Simulation summary

Calculations on an unsupported (100) film with a thickness of 0.47 nm, made of Mo (Im-3m) (3-layer slab) with RPBE on rescaled r2SCAN geometries yield a largest atomic magnetic moment of 0.80 μB, a lowest atomic magnetic moment (negative if opposed to the largest) of -0.18 μB and a net sum of the atomic magnetic moments (per 3-atom cell) of 1.42 μB.